DFT results

Compound  Space group  Case  Method  Result
KBe2AsH2  Cmcm  -  r²SCAN  average partial charge on potassium by Bader partitioning 0.82 e; average partial charge on beryllium by Bader partitioning 1.61 e; average partial charge on arsenic by Bader partitioning -2.24 e; average partial charge on hydrogen by Bader partitioning -0.90 e
Mg2RhIr5B2  P4/mbm  193Ir Mössbauer spectrum  r²SCAN  ⟨δ⟩ relative to Ir metal -0.14 mm/s
CaBiNiO5  P21/c  -  r2SCAN+U  formation energy per atom -1.5 eV/atom
BiSc2RuO8  Cmmm  -  r²SCAN  effective electron mass in the a direction 3.2 mₑ; electron effective mass along the b axis 3.8 mₑ; effective mass of electrons along the crystallographic c axis 24 mₑ